Computed values

Calculations on a Pca2_1 Hf0.5Zr0.5O2 (010) slab in vacuum (6 cation layers) (polar axis along c, alternating Hf and Zr planes, 2 NH3 adsorbed per 27 Å² surface cell on each side) with r2SCAN+rVV10 (remark: not checked against measurements; sensitive to the arrangement of H) yield an absolute vacuum-level difference between the two surfaces of 0.00 eV and an IP − IP_bare (each from the bulk valence band edge and averaged over both faces) of -3.20 eV.
Calculations on the 8-formula-unit cell of brookite TiO2 with 4 Hf substituted for Ti (single SQS, relaxed to zero stress) with r2SCAN+rVV10 (remark: this method missed its lab check; these methods wrongly put other TiO2 phases below rutile; the brookite cell's phonons weren't tested) yield a ΔE_tot w.r.t. the rutile-type phase of -17.6 meV per formula unit.
Calculations on an O atom (neighbours In at 2.13 Å (which has 5 O), In at 2.15 Å (6 O), In at 2.51 Å (6 O), In at 2.54 Å (6 O); 1.97 Å from the defect) at an O vacancy (charge +2; the missing O was bonded to 4 In; nearest metals In at 2.0 Å, In at 2.4 Å, In at 2.5 Å, In at 2.7 Å and In at 3.2 Å) in amorphous In2O3 (1 eV broadening, energy scale calibrated to ZnO's measured peak) with r2SCAN with half a core hole (remark: such values missed their lab check; a learned potential made the glass; includes a lasting rearrangement of the glass) yield an O K-edge absorption onset at a cross section of 0.25 Mb of 531.11 eV, a centroid energy of the O K-edge absorption spectrum between 528 and 548 eV of 537.69 eV, an O K-edge XANES peak energy (peak 1 of 2) of 533.1 eV and an energy position of oxygen K-edge XANES peak 2 of 2 of 536.5 eV.
With r2SCAN on r2SCAN+rVV10 geometries, we obtain for an N atom (bonded to 2 C and Mo, and to Al of the surface) of intact adsorbed Mo(NMe2)4 on amorphous Al2O3 with a surface OH density of 7.2 nm⁻² (adsorbed at a surface density of 0.90 × 10¹⁴ per cm²) (remark: one small patch, and a learned potential made the glass; the surface is metastable, as it has a lower form; at best metastable, as a reacted form is lower) a ground-state QTAIM charge of N of -1.36 e, a Bader charge of N with the core hole (hole charge included) of -1.26 e and a number of electrons gained by the adsorbate on core-hole formation from Bader analysis, which overestimates the charge transfer of 0.12.
Calculations on an O atom (bonded to 3 In; 3.23 Å from the defect) at an O vacancy holding one H (charge +1; as H on metal; the missing O was bonded to 1 In, 1 Ga and 1 Zn; nearest metals Ga at 2.0 Å, Zn at 2.0 Å, In at 2.5 Å, Zn at 3.2 Å and In at 3.4 Å) in amorphous InGaZnO4 with r2SCAN (remark: not checked against measurements; a learned potential made the glass; without the cell's charged background, about 0.2 eV higher per unit of positive charge; with the core hole its sign may differ) yield an initial-state O 1s core-level binding energy shift relative to the O average in the defect-free film of -0.20 eV and a defect-induced initial-state shift in the O 1s binding energy of the same atom of 0.00 eV.
Calculations on P on Ge's site in diamond-cubic Ge (Fd-3m) (in its lowest form at each charge) with HSE06 yield a principal value of the isotropic elastic dipole tensor, P, for q = +1 and E_F = E_VBM (positive = expansive) of -1.6 eV.
Calculations on off-center N on Os's site in Os2Al3 (I4/mmm) with LAK + defect scattering theory (remark: not checked against measurements; spin-orbit coupling would change it) yield an isotropic average of the dilute-limit defect resistivity per at.% of 70.0 μΩ cm per at.%.
With HSE06-D3(BJ)//r2SCAN+rVV10, we obtain for the reaction O-H* + MoO2Br2 → O-MoO2Br* + HBr at a full inhibitor layer of bis(dimethylamino)dimethylsilane (bound by SiMe2(NMe2)2 + H* → SiC4H12N* + C2H7N; 2.1 per nm²) on OH-terminated amorphous SiO2 (4.1 OH nm⁻²) (1.45 nm² supercell) (remark: not checked against measurements; an unconfirmed saddle; one patch of a glass that a learned potential made; the slab has a lower form) a transition-state energy relative to the separated reactants of 0.01 eV, an E_a from the adsorbed state of 0.82 eV and an E_TS(inhibited) − E_TS(uninhibited), each at its best site of 0.06 eV.
With PBE0-D3(BJ) on r2SCAN+rVV10 geometries, we obtain for the reaction B-N + NH3 → B-NH2 + H-N of one molecule with one B-N bond in amorphous sp²-bonded BN (at one 1.47 Å bond picked as typical, with the attacked B bonded to 3 N, and the leaving N to 3 B at angles of 110° and 122° to the bond) (remark: not checked against measurements; the glass is a bond-switching model; other bonds change too) a pre-reactive complex energy relative to the separated reactants (free molecule and empty glass) of -0.87 eV.
Calculations on the isolated neutral Ti–Ti diatomic system (pair potential normalized to the Coulomb repulsion of the bare nuclei, lowest electronic state obtained) with scalar-relativistic r2SCAN (remark: not checked against measurements) yield a screening function Φ(R = 0.2 Å) of 0.265, a screening function Φ(R = 0.25 Å) of 0.207, a screening function Φ(R = 0.3 Å) of 0.162, a screening function Φ(R = 0.35 Å) of 0.127, a screening function Φ(R = 0.4 Å) of 0.101 and a screening function Φ(R = 0.45 Å) of 0.0817.
With r2SCAN+rVV10, we obtain for an N atom (bonded to 2 C and Si, and to Al of the surface) of intact adsorbed SiH3(NEt2) on clean NiAl(110) slab (adsorbed at a surface density of 1.08 × 10¹⁴ per cm²) a bond length d(N-C) of 1.49 angstrom, a bond length d(N-Si) of 1.83 angstrom, a nitrogen–aluminum bond distance to the surface of 2.16 angstrom and a height above the topmost non-hydrogen atom of the adsorbate-free surface of 2.3 angstrom.
Calculations on Ni at the coincidence boundary between Cu (111) and Ru (0001) (areal solute density 1/0.72 nm⁻², commensurate 13:12 surface cells, θ = 16.1°, ε(Ru) = -2.7%, -2.7%) with r2SCAN (remark: not checked against measurements; an idealized interface, with no sites tried inside the Ru; the conductor would break within itself first) yield a ΔE_seg (free surface) for a solute moving from a bulk Cu substitutional site onto the Cu fracture surface, negative if bound of 0.04 eV.